First-principles data

Calculations on Cr3WSb8 in P422 with HSE06 yield a theoretical band-gap energy of 0.00 eV.
With SevenNet-0 (machine-learned potential), we obtain for CuIn₄Ni in P4/mmm, #123 (on the lattice of NiAuIn4) (remark: without LO-TO splitting) a top zone-centre optical mode of 152 1/cm.